Computed values

When Si2H6 adsorbed on Ru/Si-terminated CsCl-type RuSi(110) precovered with 3.1 PF3 per nm² (slab cell with a surface area of 0.97 nm²) is calculated with rev-vdW-DF2 (remark: an adsorbate has partly split; it may split as it lands), the smallest bond length between Si of the adsorbate and Ru of the surface is 2.41 Å, the shortest bond between an Si atom of the adsorbate and an Si atom of the surface is 2.83 Å, the smallest bond length between H of the adsorbate and Ru of the surface is 1.73 Å, the length of the longest Si-H bond within the adsorbed species is 1.68 Å and the Si-Si bond length of the adsorbed species is 2.82 Å.